Computed values

Calculations on ordered Ta<sub>0.5</sub>Nb<sub>0.5</sub>WSe<sub>4</sub> [P-6m2, #187] with r²SCAN+D3(BJ) yield an electronic DOS in a window of about ±0.4 eV centered on the Fermi energy of 0.353 states/eV per atom.

With DFT-PBEsol, we obtain for ordered Hf<sub>0.5</sub>Zr<sub>0.5</sub>C [P4/mmm, #123] an electronic DOS in a window of about ±0.4 eV centered on the Fermi energy of 0.154 states/eV per atom and an energy difference ΔE with respect to the R-3m ordered configuration of 1.169 meV per atom.

Calculations on Ta<sub>2</sub>NbCo<sub>9</sub> [P4/mmm, #123] (at 5 GPa) with DFT-PBE yield an electronic DOS in a window of about ±0.4 eV centered on the Fermi energy of 1.052 states/eV per atom.

Calculations on Au<sub>2</sub>Ni<sub>2</sub>Pd<sub>2</sub>InGe [P3m1, #156] (at 6 GPa) with DFT (LDA) (remark: doubtful) yield an electronic DOS in a window of about ±0.4 eV centered on the Fermi energy of 0.750 states/eV per atom.

Calculations on Mo2 Se8 Ti1 W1 [Pm] with rev-vdW-DF2 yield an electronic DOS in a window of about ±0.4 eV centered on the Fermi energy of 0.423 states/eV per atom.

Calculations on CoNi<sub>3</sub>Si<sub>8</sub> [Pmmm, #47] (sheared by +3.38% between the [001] and [100] axes) with revPBE yield an electronic DOS in a window of about ±0.4 eV centered on the Fermi energy of 0.178 states/eV per atom.

Calculations on spinel Mg<sub>2</sub>VO<sub>4</sub> (FM spin arrangement) with PBE+U (remark: doubtful: the average over energy may be far from the value at the Fermi level itself, and can even change the other way) yield an electronic DOS in a window of about ±0.4 eV centered on the Fermi energy of 0.333 states/eV per atom.

Calculations on ordered Hg<sub>0.5</sub>Zn<sub>0.5</sub>SnS<sub>2</sub> [P4/nmm, #129] with rVV10 (remark: doubtful) yield an electronic DOS in a window of about ±0.4 eV centered on the Fermi energy of 0.241 states/eV per atom.